DFT results

Crystal, Symmetry, System, Theory, Remark, Minimum O-Ta distance [Å], Minimum O-N distance [Å], Distance from O to the nearest ideal N lattice site (vacant) [Å]
Ta5N6, "P63/mcm, hexagonal", "one O atom captured by the N monovacancy, O coordinated by 5 Ta and 1 N", r2SCAN meta-GGA, "the real crystal is probably full of vacancies, unlike this ideal one", 2.21, 2.66, 0.04